Calculated properties

Formula; Symmetry; System; Theory; Remark; Result
zinc-blende ZnSe; F-43m; interstitial Se, net spin 1 μB at charge +1 and 0 μB at charge 0; r2SCAN meta-GGA; -; "offset ΔQ of the potential energy curve minima for charge states +1 and 0 3.78 amu^½ Å; largest shift in atomic position between the relaxed +1 and 0 charge states 0.28 Å"
La,P-codoped polar orthorhombic Hf₀.₅Zr₀.₅O₂ (Pca2₁) with 3.12% La and 3.12% P on the cation sites; -; stress-free boundary conditions, one quasirandom Hf₁₅Zr₁₅LaPO₆₄ simulation cell, whole-cell polarization switching that swaps polar and spacer layers; r²SCAN+rVV10; "this method missed its lab check; real films switch at far lower fields"; "intrinsic Ec from the steepest slope of the path (forward) 12.3 MV/cm; Ec (intrinsic, max. path slope, backward) 7.0 MV/cm"
HfO₂:Ce (Pca2₁, Ce on 12.5% of cation sites); -; (111) film with εxx = εyy = +2% in the film plane, one Hf₂₈Ce₄O₆₄ SQS supercell, all polar units switched together via the tetragonal phase; DFT (PBEsol); not checked against measurements; "polarization switching barrier 40.0 meV per formula unit; energy of the polarization-reversed state with respect to the starting state, for a fixed dopant arrangement -2.4 meV per formula unit; ½ΔP on switching, c-axis component 43.7 μC cm⁻²"
ZrSi₂; Cmcm; gold diffusing by the vacancy mechanism, Si-site substitution with a V_Si partner, c < a < b setting; RPBE on r²SCAN geometries; not checked against measurements; solute–vacancy binding energy (positive = attractive) -0.19 eV
aqueous Si-O scission with the H₃PO₄/H₃O⁺ pair as the etchant (Si(OSiH₃)₂F-OSiH₃ cluster for SiO₂); -; associative reaction path, 1 M etchant as a preformed complex, 3 added explicit waters; LC-ωPBE-D3(BJ)/SMD//B3LYP-D4; "this method missed its lab check; the change with temperature is unreliable"; "common logarithm of the transition-state theory (TST) rate per bond per second with 1 molar pre-associated etchant at 80 °C 1.2; common logarithm of the transition-state theory (TST) rate per bond per second with 1 molar pre-associated etchant at 160 °C 1.3"
Hf(NMe2)4 adsorbed on GaN(10-10), with one NH2 on each top Ga and one H on each top N; -; molecular adsorption, coverage 1.01 nm⁻²; r²SCAN+rVV10; -; "min. d(Hf–N), adsorbate Hf to surface N 2.54 Å; length of the shortest N-H···N H-bond, measured from the surface H atom to the acceptor 2.13 Å; largest Hf-N bond length change upon adsorption 0.050 Å; largest C-H bond length change upon adsorption 0.010 Å"
the gas-phase dissociative ionization e⁻ + Cr(CO)5(NH3) → Cr(CO)5 + NH3⁺ + 2 e⁻; -; -; PBE0-D3(BJ)//ωB97X-D3(BJ); not checked against measurements; thermodynamic energy threshold E_thr at 0 K 11.25 eV
amorphous GaZnO_x (Ga/Zn = 2/1); -; "Ga atom (bonded to 4 O; 3.48 Å from the defect) at an O vacancy (charge +2; the missing O was bonded to 2 Ga and 2 Zn; nearest metals Ga at 2.1 Å, Zn at 2.2 Å, Ga at 2.4 Å, Ga at 3.5 Å and Zn at 3.5 Å)"; HSE06 on r²SCAN geometries; "such values missed their lab check; a learned potential made the glass; includes a lasting rearrangement of the glass"; ⁷¹Ga NMR quadrupolar coupling parameter C_Q 13.8 MHz